PBEsol ΔSCF on HSE06 geometries gives an O atom (bonded to 1 H at 0.97 Å, 1 Si at 1.69 Å and 1 Zr at 2.21 Å; bonded to the added H; 0.6 Å into the amorphous SiO2 from the SiO2/Hf0.5Zr0.5O2 interface nearest the channel's lower face) at interstitial H (charge +1; 1.2 Å into the amorphous SiO2 from the SiO2/Hf0.5Zr0.5O2 interface nearest the channel's lower face) in a stack of Hf0.5Zr0.5O2/SiO2 on Si(001) (remark: atoms' shifts narrowly missed their lab check; one small model of the interface; a final state kept from drawing electrons into an empty level; without the defect, a final state kept from drawing electrons into an empty level) a core-level O 1s binding-energy shift (relative to the same atom without the defect) of 3.08 eV, an initial-state part of the O 1s shift (relative to the same atom without the defect) of 2.37 eV and a final-state (screening) part of the O 1s shift (relative to the same atom without the defect) of 0.71 eV.
binary-encounter-Bethe (BEB) theory on G0W0 levels//ωB97X-D3(BJ) predicts that gaseous HfH3 (name: hafnium trihydride) (remark: not checked against measurements) has an electron-impact ionization rate coefficient (Maxwellian electrons, kT = 2 eV) of 5.6e-16 m³/s, an electron-impact ionization rate coefficient (Maxwellian electrons, kT = 3 eV) of 3.4e-15 m³/s, an electron-impact ionization rate coefficient (Maxwellian electrons, kT = 5 eV) of 1.7e-14 m³/s and an electron-impact ionization rate coefficient (Maxwellian electrons, kT = 10 eV) of 6.9e-14 m³/s.
GGA-PBEsol predicts that the band of the O-H stretch of hydrogen-bonded OH bonded to two Hf (one mode per cell) at the reacting site before the step O-H* + O-HfCl3* → (O)2HfCl2* + HCl (earlier: HfCl4 binds at O-H and loses Cl as HCl) on amorphous HfO2 with 6.7 OH per nm² (1.2 nm² cell) (remark: such values missed their lab check in r2SCAN+rVV10; one small patch, and a learned potential made the glass) has a harmonic wavenumber of 2242 cm-1.
r²SCAN predicts that the N knock-on in Si<sub>2</sub>N<sub>2</sub>O (sinoite structure, c < b < a, PKA bonded to 3 Si, 200-atom supercell, 0 K, recoil along [0.24 -0.08 -1], 35° from the direction to a bonded neighbor, impact parameter 1.0 Å with the Si atom 1.4 Å ahead, single trajectory, PKA energy 20.6 eV) (remark: not checked against measurements) has an energy stored in the relaxed damage of 2.23 eV.
HISS gives Mo substituting for Sn (MoSn) in rutile SnO<sub>2</sub> (P4<sub>2</sub>/mnm, tetragonal) (overall spin moment 0 μB when the defect charge is +2, 1 μB when it is +1) a mass-weighted displacement ΔQ between the charge states (+2/+1) of 2.07 amu^½ Å and a largest displacement of an atom between the charge states (+2/+1) of 0.12 Å.
HSE06-D3//r2SCAN+rVV10 predicts that acetic acid adsorbed on GaN(10-10), with one NH2 on each top Ga and one H on each top N (intact molecule, surface coverage 1.01 nm^-2) (remark: not checked against measurements; at best metastable, as a reacted form is lower in r2SCAN+rVV10) has an adsorption energy (negative if bound) of -0.79 eV.
binary-encounter-Bethe (BEB) theory on G0W0 levels//ωB97X-D3(BJ) predicts that gaseous HfF4(py) (name: tetrafluoro(pyridine)hafnium) (remark: not checked against measurements) has a peak total electron-impact ionization cross section of 20.5 Å² and an electron energy at the peak of the ionization cross section of 92 eV.
harmonic transition-state theory on rev-vdW-DF2 predicts that the reaction SiHI2* → SiI2* + H* on Ru/Si-terminated CsCl-type RuSi(110) precovered with 10.3 Si per nm² (0.97 nm² cell) (remark: this method missed its lab check on clean surfaces' barriers; the saddle has no imaginary mode on a rigid slab; the barrier may be too low, as DFT didn't follow the whole path) has a log10 of the forward rate constant in s⁻¹ (200 °C) of 7.3, a log10 of the forward rate constant in s⁻¹ (300 °C) of 8.2, a log10 of the forward rate constant in s⁻¹ (400 °C) of 8.8 and a log10 of the backward rate constant in s⁻¹ (300 °C, per site at unit coverages) of 2.4.
RPBE//rev-vdW-DF2 gives an adlayer of NH2 on Ir(100) (1.19 nm² cell) a mean formation energy per adsorbate (0.8 per nm², against NH3(g) and H2(g)) of -0.54 eV, a mean formation energy per adsorbate (3.4 per nm², against NH3(g) and H2(g)) of -0.48 eV, a mean formation energy per adsorbate (5.0 per nm², against NH3(g) and H2(g)) of -0.38 eV, a mean formation energy per adsorbate (6.7 per nm², against NH3(g) and H2(g)) of -0.31 eV, a mean formation energy per adsorbate (7.6 per nm², against NH3(g) and H2(g)) of -0.17 eV and a mean formation energy per adsorbate (8.4 per nm², against NH3(g) and H2(g)) of -0.06 eV.
r2SCAN+rVV10//rev-vdW-DF2 gives the decomposition of surface-bound CH<sub>3</sub>C(CH)O to surface-bound CH<sub>3</sub>C(C)O and hydrogen adatom on Pt(111) (remark: the same calculation in rev-vdW-DF2 missed its lab check) an activation barrier from the adsorbed reactant of 0.76 eV.
GGA-PBEsol predicts that Hf diffusing along the (10-11)[1-210] STGB of hcp Ru (remark: the same calculation in r2SCAN missed its lab check) has a segregation energy from its most stable site in bulk Ru (negative if bound) of -0.56 eV.
r2SCAN molecular dynamics gives the recoil ejection of Al from the surface of initially bare Al(111), then modified (added O: 3.6 per nm²) (kick along the outward normal to the Al atom, which has 6 Al-Al and 2 Al-O bonds to the surface and lies 0.61 Å below the highest atom, 0.83 nm² cell at 0 K, one trajectory after a recoil of 6.779 eV) a gain in potential energy (at 7.82 fs) of 0.33 eV, a gain in potential energy (at 15.87 fs) of 0.62 eV, a gain in potential energy (at 22.83 fs) of 1.26 eV, a gain in potential energy (at 31.91 fs) of 2.27 eV, a gain in potential energy (at 42.25 fs) of 3.08 eV and a gain in potential energy (at 52.24 fs) of 3.81 eV.
r2SCAN+rVV10 predicts that the ligand transfer F* + GaCl3 → Cl* + GaFCl2, which hands Cl to a top Al atom (originally bonded to 3 O and 3 F) on surface-fluorinated α-Al<sub>2</sub>O<sub>3</sub>(0001), 15.3 F nm⁻² (in-plane supercell area: 1.37 nm2) (remark: not checked against measurements; a surface atom is also pulled from its site; the product has a lower form) has a reaction energy (from the separated reactants to the separated products) of 3.22 eV and a desorption energy of the gaseous product of 1.60 eV.
r2SCAN+rVV10 gives the reaction OH* + MeOH → OMe* + H2O (surface group's replacement) on hexagonal wurtzite ZnO(0001) surface hydroxylated with 5.6 bridge-bonded OH per nm² (1.08 nm² simulation cell) (remark: the polar slab has an unscreened field) a zero-point correction to the adsorption energy before reaction of 0.00 eV.
harmonic transition-state theory on optB88-vdW//rev-vdW-DF2 gives the dissociation of adsorbed H<sub>2</sub>O into adsorbed OH and H on AlCl-precovered Al/Rh-terminated RhAl(110) (3.0 AlCl/nm²) (periodic surface cell of 1.01 square nanometres) (remark: the same calculation in rev-vdW-DF2 missed its lab check on clean surfaces' barriers; the search may have missed a lower arrangement of the layer; any barrier to entering the layer is left out) a log10 of the reaction probability per collision from the gas (300 °C, if the layer doesn't block it) of -1.7.
r2SCAN with HSE06 band edges predicts that a Pt interstitial defect (Pt<sub>i</sub>) in cubic CdS (F-43m, cubic) (remark: a lower state may be missing; spin-orbit coupling matters here, and is left out; less sure for a partly filled d or f shell) has a transition level above valence band (+2/+1) of 0.35 eV, a transition level below conduction band (+2/+1) of 1.75 eV, a transition level above valence band (+1/0) of 0.90 eV and a transition level below conduction band (+1/0) of 1.21 eV.